Simulation summary

AuSbSSe in R3m by PBE+D3(BJ) -> volume 22 Å³/atom
AgSn2 in P6/mmm by PET-OMAD-S (machine-learned potential) -> volume 23 Å³/atom
Ga3AlIn2N6 in P31m by DFT-r2SCAN -> static dielectric constant 11
Fe3O4 in Fd-3m, -1.6% biaxial strain in the (110) plane by DFT-PBEsol (remark: not the ground state) -> density 5.920 g/cm³, mean distance to the nearest neighbour 1.905 Å, shortest distance from O to its first shell of neighbours 1.895 Å, longest distance from O to its first shell of neighbours 1.926 Å, strain normal to the (110) plane 2.373 %; vs expt.: unstrained Fe3O4 (magnetite, Fd-3m): density = 5.1 g/cm³ (296 K)